Simulation summary

hexagonal MgYCu (P-62m) was studied in DFT-r2SCAN, where its elastic modulus C<sub>33</sub> equals 77.10 GPa, its elastic modulus C<sub>44</sub> equals 36.44 GPa, its ν (Hill average) equals 0.339, its longitudinal sound speed in the polycrystalline material equals 4.519 km/s, its aggregate shear-wave velocity V<sub>S</sub> equals 2.229 km/s and its Debye characteristic temperature from elastic data equals 268.7 K.
Within HISS, a rhombohedral ordered Mg<sub>0.25</sub>Cd<sub>0.5</sub>Hg<sub>0.25</sub>Te(11-20) slab (R3m) (4.6-Å-thick slab) is found to have a calculated minimum direct energy gap of 2.938 eV.